We ran MS1 on GeSi9 (I-4) and found that its volume is 20 Å³ per atom. We ran hybrid DFT (HSE06) on IrMoZrHf (P4mm) and found that its volume is 18 Å³ per atom.